Simulation summary

Formula & Case & Theory & Remark & Displacement of Br along the outward surface normal after 16.3 fs [Å] & Displacement of Br along the outward surface normal after 32.8 fs [Å] & Displacement of Br along the outward surface normal after 52.3 fs [Å] & Displacement of Br along the outward surface normal after 76.3 fs [Å] & Displacement of Br along the outward surface normal after 104.8 fs [Å] & Displacement of Br along the outward surface normal after 139.3 fs [Å] \\
\hline
initially bare amorphous InGaZnO4, then modified (added HBr: 1.7 per nm²) & recoil ejection of Br from the surface, kick along the outward normal to the Br atom, which has 1 Br-Ga bond to the surface and lies 0.52 Å below the highest atom, 1.16 nm² cell at 0 K, one trajectory after a recoil of 4.917 eV & r2SCAN molecular dynamics & a learned potential made the glass & 0.54 & 1.03 & 1.52 & 2.03 & 2.52 & 3.02 \\